HISS gives Nb on Hf's site near the interface of monoclinic HfO2(001) on amorphous SiO2 (interface 2 + 1.0 Å into m-HfO2, 7 oxygen neighbours) (remark: one site in one model; the same calculation in HSE06 missed its lab check) an Et − EV (+1/0, m-HfO2) of 4.53 eV and an Et − EV (0/-1, m-HfO2) of 5.73 eV.